CrAl3O6 in R3, at 1.5 GPa / PBE / volume 9.0 Å³/atom
InGaAl2N4 in Cm / PBEsol / volume 11.9 Å³/atom